Simulation summary

[a collision-limit estimate on PBE0-D3(BJ)] the gas-phase reaction RuCpMe(CO)2 → RuMe(CO)2 + Cp (remark: not checked against measurements): log10 of an upper bound on the high-pressure rate constant in s⁻¹ (200 °C) = -23.2, log10 of an upper bound on the high-pressure rate constant in s⁻¹ (300 °C) = -15.4, log10 of an upper bound on the high-pressure rate constant in s⁻¹ (400 °C) = -10.0